According to PBEsol, hexagonal RhCo₆Al [P-6m2, no. 187] has a formation energy of -0.1 eV per atom.